Simulation summary

[PBEsol on HSE06 geometries] aluminum nitride (AlN), Co_Al, charge +1, spin 5/2, about C3v symmetry, nucleus: Al with 4 N at 1.88 to 1.94 Å, 3.1 Å from the atom with the most spin, mean of 3 alike: quadrupole coupling eQVzz/h of ²⁷Al = 6.19 MHz, net spin on the atom (in its Voronoi cell) = 0.017 electrons